Compound & Symmetry & System & Theory & Remark & Result \\
\hline
the reaction AlBrI3* → AlI3* + Br* on Al-terminated Al3Ti(110) & - & - & harmonic transition-state theory on RPBE//rev-vdW-DF2 & - & log10 of the forward rate constant in s⁻¹ (200 °C) 3.7; log10 of the forward rate constant in s⁻¹ (300 °C) 5.2; log10 of the forward rate constant in s⁻¹ (400 °C) 6.3; log10 of the backward rate constant in s⁻¹ (300 °C, per site at unit coverages) -1.6 \\
low-density amorphous InGaZnO$_4$ (4.75 g/cm³) & - & In atom (bonded to 6 O; 3.72 Å from the defect) at interstitial H (charge -1; as a hydroxyl; nearest metals Zn at 2.4 Å, Zn at 2.4 Å, Zn at 2.5 Å, Zn at 2.5 Å and Ga at 2.6 Å) & DFT-r2SCAN & not checked against measurements; a learned potential made the glass; it may ionize in a larger cell; metals trap two of the electrons, and in HSE06 such forms are almost never as stable as charge +1; without the cell's charged background, about 0.2 eV higher per unit of positive charge; with the core hole its sign may differ & initial-state In 1s binding-energy shift (relative to its element's mean in the defect-free film) -0.16 eV; initial-state In 1s binding-energy shift (relative to the same atom without the defect) -0.19 eV \\
oxygen vacancy near the a-SiO$_2$/a-InGaZnO$_4$ interface & - & 5.9 Å into the amorphous SiO2 from interface 2, total charge 0, reaction: Si-Si + HF → Si-F + H-Si & r²SCAN+rVV10 & one path at one site in one model; may include a change elsewhere in the stack; the reactants have a lower arrangement; not checked against measurements & energy of the initial state relative to the neutral site alone and HF in the gas -0.41 eV \\
ZB indium(III) phosphide & - & interstitial Ni & DFT-HSE06 & a lower state may be missing; this method missed its lab check on levels & emission width at 300 K (hole capture at charge 0) 0.27 eV \\
MoPt$_2$Si$_3$ & Pmc2$_1$, #26 & r2SCAN cell and atomic positions, with b > c > a & r²SCAN + spin-orbit coupling + Boltzmann transport with a constant mean free path & the same calculation in r2SCAN missed its lab check; so anisotropic that a polycrystal's value can lie far from the mean & ordinary weak-field Hall coefficient at 295 K (negative if electron-like) (field along a) -4.18 ×10⁻¹⁰ m³/C; ordinary weak-field Hall coefficient at 295 K (negative if electron-like) (field along b) 0.633 ×10⁻¹⁰ m³/C; ordinary weak-field Hall coefficient at 295 K (negative if electron-like) (field along c) 1.15 ×10⁻¹⁰ m³/C; ordinary weak-field Hall coefficient at 295 K (negative if electron-like) (averaged over directions) -0.800 ×10⁻¹⁰ m³/C \\
gas-phase reaction BI → B + I & - & - & PBE0-D3(BJ) & - & B-I distance to the leaving ligand in the reactant 2.133 Å; total Wiberg-Mayer bond order to the leaving ligand 1.68; relaxed force constant of the bond that breaks 201 N/m; Bader charge on the leaving ligand in the reactant -0.30 e; electronic dissociation energy to unrelaxed fragments 365 kJ/mol \\
SiHOC(CH$_3$)(CHC(CH$_3$)(O))(ads) → SiOC(CH$_3$)(CHC(CH$_3$)(O))(ads) + H(ads) on Mo(111) & - & - & harmonic transition-state theory on optB88-vdW//rev-vdW-DF2 & the same calculation in rev-vdW-DF2 missed its lab check on barriers; the barrier may be far too high, as the path may not begin at the reactant's lowest pose & log10 of the forward rate constant in s⁻¹ (200 °C) 9.9; log10 of the forward rate constant in s⁻¹ (300 °C) 10.5; log10 of the forward rate constant in s⁻¹ (400 °C) 11.0; log10 of the backward rate constant in s⁻¹ (300 °C, per site at unit coverages) 7.8 \\
amorphous HfO2 & - & reaction Hf-O + H2 → Hf-H + H-O of one molecule with one Hf-O bond, at one 2.2 Å bond picked as typical, with the attacked Hf bonded to 8 O, and the leaving O to 3 Hf at angles of 103° and 144° to the bond & r²SCAN+rVV10 & a learned potential made the glass & zero-point correction to the energy of the molecule beside the bond before it reacts (relative to the free gas and the empty glass) 0.17 eV \\
clean iridium (111) surface & - & reaction MoOCl4 → MoOCl3* + Cl* (dissociative adsorption), slab model with a 1.02 nm² lateral cell & rev-vdW-DF2//r²SCAN+rVV10 & r2SCAN+rVV10 missed its lab check on barriers; a higher saddle may lie on the way; a lower path may exist; the saddle covers only a later part of the step & activation barrier (from the start of the path) 0.04 eV; transition-state energy (relative to the separated reactants) -2.73 eV; reverse barrier 0.34 eV \\
interstitial O in a stack of orthorhombic Hf0.5Zr0.5O2 between W(001) electrodes & - & 1.6 Å from the electrode's outer plane at interface 2, 7.5×10¹³ per cm² & DFT-PBEsol & one site in one model; not checked against measurements & formation energy at the electrode's Fermi level (against O2 molecules) -4.84 eV \\
ordered Hf$_{0.5}$Zr$_{0.5}$O$_2$ & Pc, #7 & interstitial H next to the O vacancy, polar orthorhombic phase, Hf and Zr in alternate (001) planes, charge -2, spin 1/2, on the O site with 1 Hf and 2 Zr at a mean 2.11 Å, about C1 symmetry, nucleus: Hf with 7 O at 2.05 to 2.24 Å, 3.55 Å from the atom with the most spin & PBEsol on HSE06 geometries & hardly checked against measurements for such a metal; the isotropic part lacks core polarization & isotropic ¹⁷⁷Hf hyperfine coupling a 11.0 MHz; axial ¹⁷⁷Hf hyperfine coupling b (A∥ = a + 2b) 0.22 MHz \\
a free-standing (-111) film of 6 cation layers cut from monoclinic (P21/c) HfO2 & - & bare, doped with 1 Al for Hf and 1 F for O per 44 Å² cell, dopants in the outermost cation layer & r²SCAN on r²SCAN+rVV10 geometries & not checked against measurements & solution energy (taking up corundum and HF and giving off monoclinic HfO2 and H2O) -0.602 eV per Al; change on doping in the vacuum-level step (face near the dopants minus far face) -0.07 eV \\
(001)-oriented rock-salt MgO/CaO superlattice & - & 1:1 cation layers per repeat, no external stress & DFT (LDA) & not checked against measurements & energy relative to 0.5 rock-salt MgO + 0.5 rock-salt CaO 314.5 meV per formula unit \\
gaseous WH2Cl3 & - & name: trichlorodihydridotungsten & ωB97M-V//ωB97X-D3(BJ) & not checked against measurements & anion vertical detachment energy 3.27 eV \\
Al-terminated θ-CuAl2(110) under a thin melt-quenched TiN layer & - & layer of 44 atoms per nm², mean of 2 samples, cut with its top layer 1.35 Å above the next (Al) layer, termination variant 1, 163 Å² surface cell & DFT-r2SCAN & not checked against measurements; a learned potential made the layer; so thin a layer can crystallize, which makes the result depend on the cell & fraction of reflected electrons that keep their in-plane wavevector 0.26; fraction of electrons reflected into another band 0.49 \\
cubic gallium(III) arsenide & - & As vacancy next to a Si substitutional on Ga, M$_{tot}$ = 0 μ_B at q = 0, M$_{tot}$ = 1 μ_B at q = -1 & DFT-HSE06 & the same atoms are lower as another defect; such energies were too low in their lab check & vertical photoionization energy (electron release from charge -1) 0.56 eV; vertical emission energy if radiative (hole capture at charge -1) 0.78 eV \\
amorphous In-Ga mixed oxide with a molar In-to-Ga ratio of 2:1 & - & O atom (bonded to 3 In; to 3 In and 1 Ga without the defect; 3.95 Å from the defect) at an O vacancy (charge 0; the missing O was bonded to 3 In and 1 Ga; nearest metals In at 1.7 Å, In at 2.0 Å, Ga at 2.2 Å, In at 2.7 Å and Ga at 3.3 Å) & HSE06 on r²SCAN geometries & such values missed their lab check; a learned potential made the glass; includes a lasting rearrangement of the glass & quadrupole coupling C_Q of ¹⁷O -1.61 MHz \\
CaNi$_2$Si & P6$_3$/mmc, #194 & DFT-r2SCAN optimised crystal structure & r²SCAN + Boltzmann transport with a constant relaxation time & this method missed its lab check on Hall coefficients for a constant mean free path; so anisotropic that a polycrystal's value can lie far from the mean & ordinary weak-field Hall coefficient at 295 K (negative if electron-like) (field along a) -0.924 ×10⁻¹⁰ m³/C; ordinary weak-field Hall coefficient at 295 K (negative if electron-like) (field along c) 0.737 ×10⁻¹⁰ m³/C; ordinary weak-field Hall coefficient at 295 K (negative if electron-like) (averaged over directions) -0.371 ×10⁻¹⁰ m³/C \\
gas-phase ligand-exchange TS for TiCl$_4$ + SiH$_2$I$_2$ → TiCl$_3$I + SiH$_2$ClI & - & reaction path with spin multiplicity 1 & ωB97X-D3(BJ) & - & Ti-Cl distance (breaking bond) 2.49 Å; Ti-Cl Mayer bond order (breaking bond) 0.58; Si-I distance (breaking bond) 2.71 Å; Si-I Mayer bond order (breaking bond) 0.64; Ti-I distance (forming bond) 2.68 Å; Ti-I Mayer bond order (forming bond) 0.85 \\
(La, Mo) co-doped monoclinic ZrO$_2$ (P21/c) with 6.25% La and 3.12% Mo on the cation sites & - & stress-free, Zr$_{29}$La$_2$MoO$_{64}$ SQS supercell, one configuration & DFT-r2SCAN & not checked against measurements & shortest edge of the pseudocubic cell 5.197 Å; middle edge of the pseudocubic cell 5.220 Å; longest edge of the pseudocubic cell 5.413 Å \\
Si(100)-(2×1):H with H–Si–Si–H dimers & - & N atom (in C6H18N3Ti; bonded to 2 C and Ti; one of 3 alike) of the adsorbed product of the step Si-H* + Ti(NMe2)4 → Si-Ti(NMe2)3* + HNMe2, coverage 0.85 × 10¹⁴ cm⁻² & r²SCAN+rVV10 & the product may have lower forms & shortest bond length N-C 1.44 Å; longest bond length N-C 1.45 Å; bond length N-Ti 1.88 Å; height above the adsorbate-free surface's top heavy atom 3.3 Å \\
gas-to-solid reaction forming one TaSi$_2$(s) from TaBr$_5$(g) and 9/2 SiH$_3$CH$_3$(g), with 5/2 SiBr$_2$(g), 27/4 H$_2$(g) and 9/2 CH$_3$(g) as by-products & - & - & CCSD(T) with measured sublimation enthalpies and rev-vdW-DF2's formation energy of the solid & - & reaction enthalpy at 298 K 10.86 eV \\
the gas-phase protolysis MoCl4 + (CH3)2NNH2 → Mo(CH3N(CH3)NH)Cl3 + HCl & - & - & r²SCAN-D4//ωB97X-D3(BJ) & the same calculation in ωB97M-V missed its lab check on transition metals' reaction enthalpies & reaction enthalpy at 298 K -17.2 kJ/mol \\
F at the Mo(110)/Ti(0001) coincidence interface & - & lowest-energy site, 1 solute per 1.05 nm², 15:14 coincidence of surface cells, 0.4° rotation, Ti strained 1.4% and -0.6% & DFT-r2SCAN & an idealized interface, with no sites tried inside the Ti; the partner has distorted; a lower, rearranged form isn't counted & shortest F-Ti distance from the solute 2.04 Å; Hirshfeld magnetic moment of the F solute 0.01 μB; Voronoi volume of the F solute 12.6 Å³ \\